Computed values

With HSE06, we obtain for LaAuO₃ (Pbcm, no. 57) a calculated smallest valence-to-conduction band separation at the same k-point of 3.58 eV, a density of 8.46 g cm⁻³ and an E_compound − E_competing phases of -54 meV per atom.

Calculations on L10 platinum manganese with r²SCAN yield an intermediate-to-maximum principal plasma frequency ratio of 1, a solar absorptance αs (flat surface) of 39 %, a daylight transmittance at a film thickness of 10 nm of 9 %, a localised surface plasmon Q factor (−ε1/ε2) for 633 nm light of 0.00, a power reflection coefficient at 633 nm of 67 % and a reflectance difference between polarizations at 633 nm of 9 points.

Calculations on melilite-type Ba₂CdGe₂O₇ with HSE06 yield a total magnetic moment per atom of 0.00 μ_B/atom.

Calculations on BiRuTe (P2₁/c, no. 14) with r²SCAN yield a high-frequency dielectric constant of 24.97.

Calculations on BaCuGa (P6₃/mmc, no. 194) with r²SCAN yield a compression modulus of 42 GPa.

Calculations on the AuPb₃(111) surface (I4̄2m, no. 121) with r²SCAN+rVV10 yield a surface energy σ of 0.63 J/m².

Calculations on γ-tungsten oxide (W₁₈O₄₉) with r²SCAN yield a compression modulus of 213 GPa.

With r²SCAN+rVV10, we obtain for G-phase Sc₆Ni₁₆Ge₇ a compression modulus of 167 GPa.

With r²SCAN, we obtain for the CeTh₃O₈(101̄4) surface (R3̄m, no. 166) a surface energy σ of 0.93 J/m².

With r²SCAN, from the optical spectrum, we obtain for Heusler Cu2HfAl (Fm-3m) a free-carrier plasma energy of 5.83 eV.

Calculations on Ta2NbB4 (Immm) with r²SCAN yield a shear modulus μ of 224 GPa and a Young's modulus E of 538 GPa.

Experiment gives LuGaO3 (phase not stated) a density of 8.8 g/cm³. With r²SCAN, we obtain for LuGaO₃ (P6₃cm, no. 185) a density of 8.23 g cm⁻³, an E_compound − E_competing phases of 12 meV per atom and a cohesive energy of the solid of 6.13 eV/atom.

Calculations on Ta₂Al₄C₅ (R3̄m, no. 166) with PBEsol yield an ωln of 20.6 meV, a clean-limit London penetration depth of 89 nm, an intrinsic coherence length ξ0 of 124 nm, a superconducting gap variation over the Fermi surface of 26 % and a λ × mean-squared phonon energy of 815 meV².

Calculations on CaRu2As2 (I4/mmm) with r²SCAN+rVV10 yield an ωp (E ∥ a) of 3.48 eV, an ωp,b of 3.48 eV, a Drude plasma frequency for E ∥ c of 4.61 eV and a maximum plasma frequency over all directions of 4.61 eV.

Calculations on the (331) surface of Nb2Ru6B (Fm-3m) with r²SCAN yield a surface energy σ of 2.96 J/m².

With r²SCAN+rVV10, we obtain for K₃SbSe₃ (P2₁3, no. 198) a shear modulus μ of 10 GPa and a Young's modulus E of 24 GPa.

Calculations on LuWO₄ (P2/c, no. 13) with r²SCAN+U with the gap of HSE06, with independent particles yield an Im(ñ) of the film at 365 nm of 0.12 and a n (film, λ = 365 nm) of 2.39.

Calculations on Co5Ge (Cmmm) with r²SCAN yield a formation enthalpy of 0.03 eV/atom.

With r²SCAN, we obtain for Sc₂GeS (I4₁/amd, no. 141) (temperature: 300) a Γ_4ph/Γ_total of heat-carrying phonons at 300 K (r2SCAN, BTE) of 10.2 % and a Λ at κ_cum/κL = 0.5 (r2SCAN phonon BTE, 300 K) of 41.6 nm.

Calculations on CuGa2AsSe2 (I-4m2) with HSE06 yield an a-axis lattice thermal conductivity at 300 K (BTE, HSE06) of 9.78 W m⁻¹ K⁻¹, a κ_lat along the b axis at 300 K from the phonon Boltzmann equation in HSE06 of 9.78 W m⁻¹ K⁻¹, a lattice part of the thermal conductivity parallel to c at 300 K (Boltzmann transport theory, HSE06 hybrid DFT) of 6.28 W m⁻¹ K⁻¹, a Λ at κ_cum/κL = 0.5 (HSE06 phonon BTE, 300 K) of 123.9 nm, a HSE06-BTE average κ_lat at 300 K with no isotope scattering of 8.73 W m⁻¹ K⁻¹ and a proportion of heat-carrying phonon scattering due to 4-phonon interactions at 300 K (Peierls-Boltzmann equation, HSE06 hybrid functional) of 13.5 %.

With AMSET (on r²SCAN's bands), we obtain for ZnGa2TeSe3 (P2/m) (wavelength: 980, thickness: 1500, diameter: 30, bias: 3, gap: HSE06, bands: semilocal) a photodiode electron mobility μn of 25.1 cm² V⁻¹ s⁻¹ and a mobility μp of holes in the photodiode material of 58.1 cm² V⁻¹ s⁻¹.

Calculations on the (10-11) surface of La2(CN2)3 (R-3c) with r²SCAN yield a surface energy σ of 0.61 J/m².

With r²SCAN+U, we obtain for Sr₂VCl₆ (P2₁/c, no. 14) (remark: the magnetic order is undecided) a maximum local magnetic moment of 2.47 μB, a spontaneous magnetization of 0.15 T and a min(E_non-FM) − EFM of 0.0 meV per magnetic atom.

Calculations on the LaZnGa₃(100) surface (I4mm, no. 107) with r²SCAN yield a work function of 3.93 eV.

Calculations on AgMg₂GaTe₄ (I4̄2m, no. 121) with HSE06 with spin-orbit coupling where it matters, over all directions yield an electron effective mass m* of 0.19 m0.

With HSEsol, we obtain for InGa₂AlO₆ (Pna2₁, no. 33) a total magnetic moment per atom of 0.00 μ_B/atom.

With first-order quasi-harmonic phonons in HSE06 (with r²SCAN's k-mesh correction), we obtain for La₃YO₆ (Ia3̄, no. 206) a HSE06 volume at 300 K including vibrational effects of 17.56 Å³ per atom and an absolute ratio of negative- to positive-Grüneisen mode contributions to thermal expansion at 300 K (HSE06) of 1 %.

With HSEsol, we obtain for MgZn₂Se₃ (Cc, no. 9) a total magnetic moment per atom of 0.00 μ_B/atom.

Calculations on InGeO3 (P-31m) with DD-RSH-CAM with spin-orbit coupling yield a calculated DD-RSH-CAM minimum direct gap minus fundamental gap of 0.07 eV.

Calculations on In₂BiAs (P4̄m2, no. 115) with r²SCAN+rVV10 yield a V/N of 32.7 Å³ per atom.

With Boltzmann equation in r²SCAN, with Mg's mass set to 112.4, we obtain for chalcopyrite MgSnAs₂ (temperature: 300, mass of: Mg, mass: 112.4) a directionally averaged κL at 300 K from the r2SCAN phonon BTE with one element's mass altered of 12.34 W m⁻¹ K⁻¹, a phonon thermal conductivity κph in the highest-κ direction at 300 K, from the Boltzmann equation with r2SCAN and a modified mass for one element of 13.05 W m⁻¹ K⁻¹, a r2SCAN BTE phonon thermal conductivity κph in the direction of poorest heat conduction at 300 K, with one element assigned a different mass of 11.98 W m⁻¹ K⁻¹, a r2SCAN-BTE phonon thermal conductivity anisotropy factor (highest/lowest direction) at 300 K after changing the atomic mass of one element of 1.09, a r2SCAN BTE isotope-pure κph at T = 300 K, averaged over directions, with one element assigned a different mass of 12.69 W m⁻¹ K⁻¹ and a mean relative phonon linewidth at 300 K (BTE, r2SCAN, one element's mass changed) of 0.97 %.

Calculations on orthorhombic magnesium germanium nitride (Pna2₁, no. 33) with fully quasi-harmonic phonons in HSE06 (with r²SCAN's k-mesh correction) yield a mean linear thermal expansivity at T = 300 K from fully quasi-harmonic HSE06 phonons of 4.1 ×10⁻⁶ K⁻¹.